DFT results

Calculations on Mn2Au3Sb3 (space group F-43m) with r²SCAN+rVV10 yield a formation energy of -0.08 eV per atom.

With r²SCAN+U, we obtain for Cu3Al2O6 (space group C2/m) a formation energy of -1.87 eV per atom.

With r²SCAN+U+rVV10, we obtain for MnSnVO6 (space group Pca2_1) a formation energy of -2.07 eV per atom.

Calculations on LaGaTe3 (space group P-1) with r²SCAN+rVV10 yield a formation energy of -1.08 eV per atom.

With r²SCAN, we obtain for Ca2Fe2TaN5 (space group Cmc2_1) a formation energy of -0.91 eV per atom.

With r²SCAN+rVV10, we obtain for Zn3InAsTe3 (space group Pmm2) a formation energy of -0.48 eV per atom.

With PBEsol, we obtain for LiNi2B2 (space group P4/mbm) a formation energy of -0.26 eV per atom.

Calculations on Re2RuZn2P3 (space group I4mm) with r²SCAN+rVV10 yield a formation energy of -0.17 eV per atom.

With r²SCAN, we obtain for SrSnGeO5 (space group C2/c) a formation energy of -2.30 eV per atom.

Calculations on Ti8C5 (space group R-3m) with r²SCAN yield a formation energy of -0.85 eV per atom.

With r²SCAN, we obtain for magnesium silicon diphosphide (MgSiP2) (space group P2_1/c) a formation energy of -0.36 eV per atom.

In experiments on Ti2O3 (R-3c), the formation enthalpy is -1520.9 kJ/mol (β, 298 K). With HSE06, we obtain for corundum-type titanium sesquioxide (space group R-3c) a formation energy of -3.06 eV per atom.